Computed values

The band of the bend of OH bonded to Si (mixed with the Si-O stretch of OH bonded to Si; motion of the slab's own bonds; the 3rd highest in wavenumber of 3 such; 3 modes per cell) at the reacting site after the step O-H* + RuCpEt(CO)2 → O-Ru(C5H5)(CO)2* + C2H6 on α-cristobalite SiO₂(101) surface with 4.9 single silanol groups per nm² (cell area 1.6 nm²) was studied in DFT (PBEsol) (remark: not checked against measurements; the product may have lower forms), where its infrared intensity (per cell, field normal to the surface) equals 8.3 km/mol. Within optB86b-vdW on r2SCAN geometries, Znᵢ migration in Ta₄N₃ (I4/mmm, No. 139) (vacancy-ordered rock-salt structure) (remark: not checked against measurements; a lower path may be missing) is found to have a migration barrier (within the (001) plane) of 4.12 eV, a upper bound on the migration barrier (in all three dimensions) of 4.73 eV and a solution energy at the highest saddle (against bulk Zn) of 8.25 eV. The recoil ejection of W from the surface of initially clean W(110) surface with O at a coverage of 3.5 × 10¹⁴ cm⁻² (kick along the outward normal to W, 10 W-W and 1 W-O bonds to the surface, 1.15 Å below the highest atom, 0.85 nm² cell at 0 K, one trajectory at 12.17 eV recoil) was studied in r2SCAN molecular dynamics, where its kinetic energy of the W along the normal (at 15.54 fs) equals 10.71 eV, its kinetic energy of the W along the normal (at 32.35 fs) equals 8.74 eV, its kinetic energy of the W along the normal (at 47.31 fs) equals 7.33 eV, its kinetic energy of the W along the normal (at 68.31 fs) equals 5.39 eV, its kinetic energy of the W along the normal (at 89.31 fs) equals 3.89 eV and its kinetic energy of the W along the normal (at 116.31 fs) equals 2.50 eV. A Ga atom (neighbours O at 1.87, 1.87 and 1.87 Å; H at 1.52 Å; nearest metal Ga at 2.94 Å; 1.52 Å from the defect) at an O vacancy holding one H (charge -1; as H on metal; the missing O was bonded to 3 Ga; nearest metals Ga at 1.6 Å, Ga at 1.9 Å, Ga at 2.1 Å, Ga at 3.2 Å and Ga at 3.4 Å) in Ga₂O₃ in the amorphous phase was studied in LAK ΔSCF on r2SCAN geometries (remark: not checked against measurements; a learned potential made the glass; metals trap two of the electrons; without the cell's charged background, about 0.2 eV higher per unit of positive charge), where its core-level Ga 2p binding-energy shift (relative to its element's mean in the defect-free film) equals -0.27 eV.